{"compound": "Si0.5Ge0.5(100), with OH on each dimer's Si and H on its Ge, on alternate sides of the row", "system": "Cl atom (bonded to Ge of the surface) of reacted Cl2 (split into Cl (on Ge) and Cl (on Si)), coverage 0.82 per nm²", "method": "r2SCAN+rVV10", "remark": "one random arrangement of the alloy; other products may be lower", "length of the Cl-Ge bond to the substrate [Å]": 2.22, "height z (z = 0 at the top heavy atom of the adsorbate-free surface) [Å]": 0.6}